DFT results

| crystal | space group | case | lab value | functional | remark | result |
|---|---|---|---|---|---|---|
| monoclinic FrRbK₂Br₂Cl₂ | P2/m | - | - | PET-MAD-S 1.6 (machine-learned potential) | - | cell volume per atom 38.9 A^3/atom |
| (010) monoclinic Sr₆SeTe₅ surface | C2/m | 6.9 Å thick | - | r2SCAN+SOC | doubtful: it includes the strain energy of another functional's geometry | surface energy σ 0.67 J/m² |
| Ruddlesden-Popper Ba2ZrO4 | I4/mmm | (100) surface, 10.4 Å film | - | r2SCAN+D3(BJ)-ATM | - | electron affinity 0.77 eV |
| L12 Ni3Ge | Pm-3m | Pt substituting for Ge, 1 in 8 | - | optB86b-vdW | doubtful: it includes the strain energy of another functional's geometry | substitution energy E_sub 1.60 eV |
| SrCaTa2N2O4 | Pm | - | - | DFT-r2SCAN | - | incompressibility 160 GPa |
| (100) tetragonal Ag₃Cu surface | P4/nmm | 8.5 Å thick | - | DFT (LDA) | doubtful | average DOS within approximately ±0.2 eV of the Fermi level 0.357 states/eV per atom |
| monoclinic Y₂PdAuAl₄ | Pm | - | - | DFT-PBEsol | - | average DOS within approximately ±0.4 eV of the Fermi level 0.305 states/eV per atom |
| CuAl2-type Ta₂Ni | - | gold atom occupying a nickel lattice site (AuNi), 1 out of 8 | - | DFT-r2SCAN | - | average DOS within approximately ±0.4 eV of the Fermi level 0.807 states/eV per atom |
| La2NiTiO6 | R-3 | (11-20) surface, 8.3 Å film | - | PBEsol+DMFT | not the ground state | largest long-lived d-shell local moment in the paramagnetic state 1.848 μB; maximum equal-time d-shell moment 1.896 μB |
| (100) tetragonal Fe₄Pt₄Ni surface | I4/mmm | 4.0 Å thick | - | PBEsol+DMFT | - | largest long-lived d-shell local moment in the paramagnetic state 2.779 μB; maximum equal-time d-shell moment 2.944 μB |
| TiPt6Sn | P4/mmm | In substituting for Sn, 1 in 4 | - | DFT-r2SCAN | - | average DOS within approximately ±0.4 eV of the Fermi level 0.395 states/eV per atom |
| (001) monoclinic W₃Mo₂Ge₂Si₈ surface | C2/m | 11.4 Å thick | - | DFT-PBEsol | - | work function 4.32 eV |
| Ag2Se | Pnma | (010) surface, 7.2 Å film | bulk Ag2Se (P212121): band gap = 0.07 eV (approximate) | r2SCAN+D3(BJ)-ATM | - | calculated min. direct gap 0.731 eV |
| cubic In₃Se₄ | Fd-3m | - | - | DFT-r2SCAN | - | average DOS within approximately ±0.4 eV of the Fermi level 0.322 states/eV per atom |
| (100) tetragonal Ti₂NbZn surface | I4/mmm | 7.9 Å thick | - | TM | - | work function 4.18 eV |
| BaTiO3 | C2/c | (001) surface, 11.9 Å film | bulk BaTiO3 (perovskite, P4mm): band gap = 3.3 eV (approximate) | DFT-HSE06 | - | calculated band gap Eg 5.35 eV |
| Mn₃Sn | - | (10-10)-oriented slab, approx. thickness 9 Å, Ge instead of the outermost Sn | - | PBEsol+DMFT | - | largest long-lived d-shell local moment in the paramagnetic state 2.932 μB; maximum equal-time d-shell moment 3.255 μB |
| cubic aluminium antimonide | F-43m | boron atom occupying an aluminum lattice site (BAl), 1 out of 27 | - | AM05 | doubtful: it includes the strain energy of another functional's geometry | substitution energy E_sub 1.88 eV |
| orthorhombic Cu₂HgSnS₂Te₂ | Fmm2 | cadmium atom occupying a mercury lattice site (CdHg), 1 out of 4 | - | DFT-PBEsol | - | average DOS within approximately ±0.4 eV of the Fermi level 0.177 states/eV per atom |
| NaLiZnTe2 | P3m1 | (11-20) surface, 13.3 Å film | - | DFT (LDA) | - | IP 5.05 eV |
| monoclinic caesium tetraiodocadmate | P2₁/m | gallium atom occupying a cadmium lattice site (GaCd), 1 out of 4 | - | DFT-r2SCAN | - | total magnetic moment per cell 1 μB; largest atomic spin magnetic moment 0.292 μB |
| monoclinic Sr₄AsPClBr | P2/m | - | - | DFT-HSE06 | - | elastic-constant Debye temperature TD 232.9 K |
| trigonal BaYP₂O₈ | P-3m1 | chlorine atom occupying an oxygen lattice site (ClO) (1-fold site), 1 out of 24 | - | SevenNet-0 (machine-learned potential) | - | substitution energy E_sub -0.57 eV |
| monoclinic Sc₆FeRu₈Sn₃ | Cm | close dopant pair | - | PET-OMat-S (machine-learned potential) | - | energy of the pair relative to the two isolated defects -0.242 eV |